Computed values

## Fr2HCl (space group R-3m)
PBEsol results
remark: without LO-TO splitting
highest Γ-point phonon frequency: 532 1/cm

## Sr2Au4InSn3 (space group P-4m2), magnesium substitutional on indium, 1-in-4 replacement
r2SCAN+SOC results
remark: doubtful: it includes the strain energy of another functional's geometry
substitutional energy: -0.4 eV